Calculated properties

## Ca3EuP2Br2 (Pm)
DFT-PBEsol results
net magnetization: 0.87 μB per atom

## PdNiSn (P21/m)
DFT-PBEsol results
remark: without LO-TO splitting
highest Γ-point phonon frequency: 233 cm^-1

## SiTe (silicon monotelluride) (P-3m1)
r2SCAN+rVV10 results
remark: doubtful
near-Fermi-level density of states (DOS, window half-width ≈ 0.4 eV): 0.152 states/eV per atom

## double perovskite Ba2YSbO6, Bi-on-Sb substitution (Bi_{Sb}), 1 out of 4
DFT-r2SCAN results
cell length a: 8.475 Å
mean dopant-site bond length (CN = 6): 2.077 Å
relative change in volume per atom: 1.454 %

## Pb4CdS3Se2 (I4mm)
DFT-r2SCAN results
direction-averaged hole mass m_h (harmonic mean): 0.246 m_0

## Pd2Au3Cu (C2/m), neutral Pd vacancy (V_{Pd}) (site 3 of 3), 36-atom host supercell
DFT-r2SCAN results
average nearest-neighbor outward relaxation at the defect site: -0.038 Å
maximum host-atom displacement Δr_max: 0.069 Å

## CrBO4 (I-4), neutral B interstitial, 30-atom cell
DFT-PBEsol results
maximum host-atom displacement Δr_max: 2.293 Å

## CaLaIrZn (C2)
OFR2 results
near-Fermi-level density of states (DOS, window half-width ≈ 0.4 eV): 0.648 states/eV per atom

## Fe5Co6Si (Immm)
DFT-PBEsol results
longitudinal sound velocity v_l (polycrystalline): 6.322 km/s
polycrystalline transverse sound velocity: 3.283 km/s
Debye temperature Θ_D from the average sound velocity: 494.1 K

## WMo2Ge6 (Immm), (010) surface, 8.2 Å film
HSEsol results
work function: 4.56 eV

## V8Cr (I4/mmm), (101) surface, 5.6 Å film
SevenNet-l3i5 (machine-learned potential) results
surface energy per unit area: 2.88 J/m²

## LaFI2, Y substituting for La in a sheet, 1 in 9
DFT-PBEsol results
electron affinity χ: 3.79 eV